Calculated properties

Compound, System, Functional, Remark, "Log10 of the reaction probability per collision (100 °C, high-pressure limit)", "Log10 of the reaction probability per collision (200 °C, high-pressure limit)", "Log10 of the reaction probability per collision (300 °C, high-pressure limit)", "Log10 of the reaction probability per collision (400 °C, high-pressure limit)"
ligand-exchange pathway from MoOCl4 + In(CH3)3 to MoO(CH3)Cl3 + In(CH3)2Cl in the gas phase, -, transition-state theory with Eckart tunneling on ωB97M-V//ωB97X-D3(BJ), "not checked against measurements; part of the path wasn't followed, so the barrier may be higher; overstated, as the saddle lies below the reactants", -4.5, -5.0, -5.3, -5.4
gas-phase protolysis Ru(Me-amd)2(CO)2 + HN(CH3)2 → Ru(N(CH3)2)(Me-amd)(CO)2 + HMe-amd, "HMe-amd: N,N'-dimethylacetamidine, Me-amd: N,N'-dimethylacetamidinate", transition-state theory with Eckart tunneling on ωB97M-V//ωB97X-D3(BJ) (ωB97X-V for some structures), "this method missed its lab check on rates; in ωB97M-V at 300 °C it's limited by the products' separation, so only an upper bound; overstated, as the saddle lies below the reactants", -15.3, -11.7, -9.3, -7.6